Simulation summary

## Ca2Bi2Se5 (P-3m1), Bi on Se's site, site 2d at 1/3 2/3 0.41
r2SCAN+rVV10 with HSE06 band edges results
remark: further charges may be stable
ZPL of the conduction-band-to-defect transition (initial charge state 0): 1.19 eV
relaxation energy for electron capture in charge state 0: 0.19 eV
avg. phonon energy (e⁻ capture at q = 0): 18 meV
Huang–Rhys factor S (lower bound, electron capture, q = 0): 10.9
classical electron capture barrier ΔEb (initial charge 0): 1.27 eV
free-to-bound emission peak (radiative electron capture, initial q = 0): 0.99 eV

## Sc3GaTe6 (Cmc21), Sc vacancy, site 8b at 0.18 0.4 0.11
r2SCAN+rVV10 with HSE06 band edges results
ZPL (h⁺ capture at q = -2): 0.61 eV
Franck–Condon shift for hole capture at charge -2: 0.20 eV
mean phonon energy Eph for capture of a hole by the -2 charge state: 8 meV
HR factor S, lower limit (h⁺ capture, charge state -2): 24.9
classical barrier height Eb for nonradiative h⁺ capture at q = -2: 0.21 eV
photoluminescence peak energy for radiative recombination of a valence-band hole with the defect in charge state -2: 0.41 eV

## LaY3O6 (C2), O vacancy, site 4c at 0.11 0.4 0.7
r2SCAN with HSE06 band edges results
remark: further charges may be stable
ZPL (h⁺ capture at q = +1): 2.98 eV
Franck–Condon shift for hole capture at charge +1: 0.93 eV
mean phonon energy Eph for capture of a hole by the +1 charge state: 49 meV
HR factor S, lower limit (h⁺ capture, charge state +1): 19.1
classical barrier height Eb for nonradiative h⁺ capture at q = +1: 1.12 eV
photoluminescence peak energy for radiative recombination of a valence-band hole with the defect in charge state +1: 2.04 eV

## C12H18Al2Cl6S2 (C2/c), hydrogen vacancy (V_{H}), 8f site, fractional coordinates 0.05, 0.51, 0.22
r2SCAN+rVV10 with HSE06 band edges results
ZPL (h⁺ capture at q = -1): 4.36 eV
Franck–Condon shift for hole capture at charge -1: 0.65 eV
mean phonon energy Eph for capture of a hole by the -1 charge state: 109 meV
classical barrier height Eb for nonradiative h⁺ capture at q = -1: 5.26 eV
photoluminescence peak energy for radiative recombination of a valence-band hole with the defect in charge state -1: 3.71 eV
emission FWHM at room temperature for hole capture in charge state -1: 0.64 eV

## AlN, nitrogen on the aluminum site (N_{Al})
r2SCAN with HSE06 band edges results
remark: further charges may be stable
ZPL of the conduction-band-to-defect transition (initial charge state 0): 2.82 eV
relaxation energy for electron capture in charge state 0: 2.40 eV
avg. phonon energy (e⁻ capture at q = 0): 45 meV
Huang–Rhys factor S (lower bound, electron capture, q = 0): 53.3
classical electron capture barrier ΔEb (initial charge 0): 0.02 eV

## β-Si3N4, silicon vacancy (V_{Si})
r2SCAN with HSE06 band edges results
ZPL of the conduction-band-to-defect transition (initial charge state -3): 2.18 eV
relaxation energy for electron capture in charge state -3: 0.80 eV
avg. phonon energy (e⁻ capture at q = -3): 96 meV
Huang–Rhys factor S (lower bound, electron capture, q = -3): 8.3
classical electron capture barrier ΔEb (initial charge -3): 0.59 eV
free-to-bound emission peak (radiative electron capture, initial q = -3): 1.38 eV

## Ba3(BO3)P (P63/mmc), C on P's site
r2SCAN with HSE06 band edges results
ZPL (h⁺ capture at q = -1): 1.40 eV
Franck–Condon shift for hole capture at charge -1: 0.69 eV
mean phonon energy Eph for capture of a hole by the -1 charge state: 24 meV
HR factor S, lower limit (h⁺ capture, charge state -1): 28.3
classical barrier height Eb for nonradiative h⁺ capture at q = -1: 0.19 eV
photoluminescence peak energy for radiative recombination of a valence-band hole with the defect in charge state -1: 0.72 eV

## Ba2Bi2O5 (P2_1/c), bismuth-site nickel (Ni_{Bi})
HSE06 hybrid DFT results
ZPL of the conduction-band-to-defect transition (initial charge state 0): 2.05 eV
relaxation energy for electron capture in charge state 0: 1.30 eV
avg. phonon energy (e⁻ capture at q = 0): 53 meV
Huang–Rhys factor S (lower bound, electron capture, q = 0): 24.4
classical electron capture barrier ΔEb (initial charge 0): 0.11 eV
free-to-bound emission peak (radiative electron capture, initial q = 0): 0.75 eV